DFT results

| compound | space group | theory | remark | result |
|---|---|---|---|---|
| monoclinic La6Al3Ga2Ge | C2, No. 5 | PET-MAD-S 1.6 (machine-learned potential) | doubtful: the cell and its end members may not have kept one structure | mixing enthalpy with respect to Amm2 La2AlGa and Amm2 La2AlGe 1.351 meV atom⁻¹ |
| tetragonal In2SeBr6 | I4/m, No. 87 | PET-OMat-S (machine-learned potential) | - | mean atomic volume 33.3 Å³ per atom |